Calculated properties

| Formula | Symmetry | System | Method | Remark | Computed VBM–CBM gap [eV] |
|---|---|---|---|---|---|
| Ni2MgNd2 | P4/mbm | - | r2SCAN | 4f levels left out | 0.00 |
| SrKP | Pnma | - | HSE06 | - | 2.21 |
| CuCeCsTe4 | P4/nmm | - | r2SCAN+rVV10 | - | 0.00 |
| Al30MgN32Po | P-43m | no spin | r2SCAN | - | 1.77 |
| NiTi2 | Fd-3m | - | LDA | - | 0.00 |
| Ga5GeSb3Te | P1 | - | HSE06 | - | 0.94 |
| pseudowollastonite-type BaGeO3 | C2/c | - | HSE06 | - | 5.42 |
| CaO3 | Aea2 | start: r²SCAN | GW (G0W0 from r2SCAN) | - | 5.99 |
| Zr3Th2Si4 | P41212 | - | r2SCAN | - | 0.00 |
| MoLaO4 | I41/a | - | HSE06 | - | 1.74 |
| AgGd2RbS4 | Cmcm | - | r2SCAN+rVV10 | - | 1.67 |
| Zr7VP16O56 | P-1 | - | PBE0 | - | 3.91 |
| CuPdAsSe2 | Cmc21 | - | r2SCANh | - | 0.00 |
| AlZnON | Pmc21 | - | HSE06+D3 | - | 3.55 |
| ZnCd3S4 | P-43m | - | DD-RSH-CAM with spin-orbit coupling | - | 2.90 |
| Ba2SiTe4 | P21/m | - | DD-r2SCANH with spin-orbit coupling | - | 2.11 |